First-principles data

compound & space group & case & theory & remark & lowest principal value of the saddle's elastic dipole less the ground state's orientation average (positive if it expands the crystal) [eV] & middle principal value of the saddle's elastic dipole less the ground state's orientation average (positive if it expands the crystal) [eV] & highest principal value of the saddle's elastic dipole less the ground state's orientation average (positive if it expands the crystal) [eV] \\
\hline
monoclinic ZrO2 & P21/c & As migration by the interstitial mechanism, path: the lowest for long-range travel within one plane, charge -1 & DFT (PBEsol) & not checked against measurements & 3.6 & 13.0 & 28.5 \\